Simulation summary

1. SrCa3Cu4 (P3m1): HISS volume 29 Å³/atom